Formula & Space group & Case & Functional & Remark & Work function [eV] & experimental value \\
\hline
purple plague (Al2Au) & Fm-3m & (111) surface, 13.9 Å film & PBEsol & - & 4.33 & - \\
In4GaTe5 & C2/m & (100) surface, 12.4 Å film & PBEsol & - & 4.33 & - \\
rocksalt indium(III) nitride(110) surface & - & 9.8 Å film & PBEsol & - & 4.45 & - \\
BaPtSi3(100) surface & I4mm & 8.8 Å film & r2SCAN & - & 3.70 & - \\
B33 ZrNi & Cmcm & (001) surface, 8.0 Å film & PBE & - & 3.88 & - \\
NbSiC2 & P63mc & (10-10) surface, 13.7 Å film & LDA & - & 4.03 & - \\
BaGa4Sn(11-20) surface & P3m1 & 4.8 Å film & PBEsol & - & 3.65 & - \\
HfZrSe2Te2 & P2/m & sheet, 1 layer & rev-vdW-DF2 & - & 5.11 & - \\
Ta3CN2 & Ama2 & (010) surface, 9.0 Å film & PBE & - & 4.73 & - \\
black arsenic & - & sheet, 3 layers & r2SCAN & - & 4.25 & As (R-3m): work function = 4.79 eV (photoelectric) \\
Sc4S3Se3 & - & Pb_Sc (next to 4 S and 2 Se) in a sheet, 1 in 8 & PBE & doubtful & 5.89 & - \\
FeSb & P63/mmc & (10-10) surface, 6.8 Å film & PBEsol & - & 4.64 & - \\
V2MnFe & P4/mmm & (110) surface, 8.0 Å film & PBEsol & doubtful & 4.79 & - \\
CoPd & - & (11-20) film, about 8 Å thick, with Pt for the outermost Pd & PBE & - & 5.00 & - \\
ZrTiSe3Te & Pm & sheet, 2 layers & PBE+D3(BJ) & doubtful & 5.04 & - \\
Li2Si(11-20) surface & R-3m & 8.6 Å film & PBEsol & - & 3.28 & - \\
LiMnAs(100) surface & P4/nmm & 3.8 Å film & PBEsol & not the ground state & 3.43 & - \\
AuAg3 & - & (0001) film, about 9 Å thick & PBEsol & - & 4.68 & - \\
aluminum diboride & - & (10-11) film, about 12 Å thick, with Mn for the outermost Al & PBE & - & 4.69 & - \\
HfWN2 & P-6m2 & (11-20) surface, 5.9 Å film & PBE & - & 4.12 & - \\
TiNbC2(10-10) surface & R-3m & 4.5 Å film & r2SCAN & - & 4.17 & - \\
CoNiGeSi(010) surface & Pmn21 & 10.7 Å film & PBEsol & - & 4.77 & - \\
B2 TiOs(110) surface & Pm-3m & 13.0 Å film & PBE & - & 4.64 & - \\
nickel disilicide(110) surface & Fm-3m & 3.8 Å film & LDA & - & 4.59 & NiSi2 (Fm-3m): work function = 5.03 eV \\
PdPtS2 & - & (100) film, about 9 Å thick ({101} on the underlying tetragonal axes), with Te for the outermost S & PBE & - & 4.75 & - \\
BiScSTe2 & - & Zn_Sc in a sheet, 25% Zn & r2SCAN & doubtful & 5.97 & - \\
PtNiSi2(010) surface & Pmc21 & 5.9 Å film & PBE & - & 4.74 & - \\
GeBiSbTe4 & - & neutral Ge_Te (next to 3 Bi and 3 Sb) in a sheet, 28-atom cell & BLYP & doubtful & 4.50 & - \\
Pd2GeSi & P4/mmm & (110) surface, 4.3 Å film & PBE & - & 4.56 & - \\
YPtCd(110) surface & I4mm & 5.2 Å film & PBEsol & - & 3.54 & - \\
SrCa(110) surface & P4/mmm & 8.6 Å film & AM05 & - & 2.48 & - \\
hexagonal nickel(II) selenide(10-10) surface & P63/mmc & 12.6 Å film & PBEsol & - & 5.08 & - \\